crystal	case	functional	remark	lower bound on log10(r_uptake on W(110) / r_uptake on Si3N4) at 150 °C	upper limit of log10(R_W(110)/R_Si3N4) for uptake at 150 °C
bare W(110) versus amorphous Si3N4 with surface densities of 4.3 nm⁻² NH2 and 4.3 nm⁻² NH	initial uptake of trichloro(cyclopentadienyl)hafnium after the inhibitor bis(dimethylamino)dimethylsilane (100 Pa; a full layer wherever it stays), partial pressure of the precursor: 10 Pa	transition-state theory on optB88-vdW//r2SCAN+rVV10 (no better than guessing on published processes)	r2SCAN+rVV10 missed its lab check on sticking probabilities; first steps on ideal surfaces, not a film's selectivity; one patch of a glass that a learned potential made; the limits are for a further step that takes 1 s or no time; the slab has a lower form; this approach missed its lab check on selectivity; uptake on W(110) may be too high	-16.3	-15.1